compound; space group; case; method; remark; result
K2NaCuF6; Fm-3m; -; r²SCAN and HSE06; -; static k value 6.5
Cd2SnSiP4; I-4; holes; r²SCAN + SOC; -; "thermoelectric power (TEP) at 600 K with doping of 1e+18 per cubic centimetre 677 μV K⁻¹; thermoelectric power (TEP) at 600 K with doping of 1e+19 per cubic centimetre 479 μV K⁻¹; thermoelectric power (TEP) at 600 K with doping of 1e+20 per cubic centimetre 287 μV K⁻¹; thermoelectric power (TEP) at 600 K with doping of 1e+21 per cubic centimetre 124 μV K⁻¹"
B4 MgSe; -; -; r²SCAN+rVV10 and r²SCAN; signs depend on the cell's orientation; "piezoelectric strain tensor component d15 -10.5 pC/N; piezoelectric strain tensor component d31 -5.2 pC/N; piezoelectric strain tensor component d33 11.1 pC/N"
In2TiO5; No. 63; -; r2SCAN meta-GGA; -; highest polar LO phonon frequency 822 cm⁻¹
reidite-type HfSiO4; -; conduction-band electrons; r²SCAN + SOC; The electrons are so heavy that they may hop rather than move in bands, which the calculation assumes; "maximum S²σ/τ at room temperature 19 ×10¹⁰ W/(m K² s); maximum S²σ/τ at 600 K 20 ×10¹⁰ W/(m K² s); maximum S²σ/τ at 900 K 21 ×10¹⁰ W/(m K² s)"
Sb2TeS2; R-3m; -; HSE06 + SOC; -; "intrinsic Seebeck coefficient along the a axis at 600 K -502 μV K⁻¹; intrinsic Seebeck coefficient along the a axis at 900 K -315 μV K⁻¹; Seebeck tensor component Scc at 600 K without doping 318 μV K⁻¹; Seebeck tensor component Scc at 900 K without doping 212 μV K⁻¹"
ZnIn2Te3S; No. 1; -; r²SCAN+rVV10 and r²SCAN; signs depend on the cell's orientation; "piezoelectric strain tensor component d21 -2.3 pC/N; piezoelectric strain tensor component d22 3.0 pC/N; piezoelectric strain tensor component d23 -0.6 pC/N; piezoelectric strain tensor component d24 -4.4 pC/N; piezoelectric strain tensor component d25 7.0 pC/N; piezoelectric strain tensor component d26 0.0 pC/N"
Be2SnGeP4; No. 82; -; HSE06 + SOC; -; "intrinsic Seebeck coefficient along the a axis at 900 K -27 μV K⁻¹; Seebeck tensor component Scc at 900 K without doping 552 μV K⁻¹"
BaTaSbO6; P-31c; electrons; r²SCAN + SOC; -; "thermoelectric power (TEP) at 900 K with doping of 1e+18 per cubic centimetre -663 μV K⁻¹; thermoelectric power (TEP) at 900 K with doping of 1e+19 per cubic centimetre -464 μV K⁻¹; thermoelectric power (TEP) at 900 K with doping of 1e+20 per cubic centimetre -266 μV K⁻¹; thermoelectric power (TEP) at 900 K with doping of 1e+21 per cubic centimetre -80 μV K⁻¹"
BaV2O2F8; No. 2; at 600 K; r²SCAN+rVV10; -; "lattice thermal conductivity along the a axis 0.93 W/mK; κph ∥ b 1.1 W/mK; lattice thermal conductivity along the c axis 0.96 W/mK"
BiNiSbO6; No. 102; at 600 K; r²SCAN+U; -; "intragrain lattice thermal conductivity along a for a grain size of 100 nm 4.9 W/mK; b-axis κph within one 100 nm crystallite 4.9 W/mK; κL along c in a single 100 nm grain 4.7 W/mK"
Y2CdGe2; No. 127; -; r2SCAN meta-GGA; -; "sum of the elastic compliance constants s11 and s12 at 0 K 7.99 1/TPa; elastic compliance S13 at 0 K -3.36 1/TPa; elastic compliance S33 at 0 K 10.2 1/TPa"
Ba2ZnRhO6; No. 225; -; r²SCAN and HSE06; -; "high-frequency dielectric constant ε∞ 7.00; vibrational part of the static dielectric constant 25.3; optical refractive index 2.65; linear birefringence 0.000; normal-incidence reflectivity from ε∞ 0.204; electronic polarizability 20.9 Å³ per formula unit"
Ca2MnTa2O8; No. 15; at 300 K; r²SCAN+U; -; "intragrain lattice thermal conductivity along a for a grain size of 100 nm 1.6 W/mK; b-axis κph within one 100 nm crystallite 1.5 W/mK; κL along c in a single 100 nm grain 2.4 W/mK"
L21 GdAg2In; -; -; r2SCAN meta-GGA; without LO-TO splitting; ω_max(Γ) 131 cm⁻¹
β-AgGaO2; -; conduction-band electrons; HSE06 + SOC; -; "maximum S²σ/τ at room temperature 2.2 ×10¹⁰ W/(m K² s); maximum S²σ/τ at 600 K 6.1 ×10¹⁰ W/(m K² s); maximum S²σ/τ at 900 K 11 ×10¹⁰ W/(m K² s)"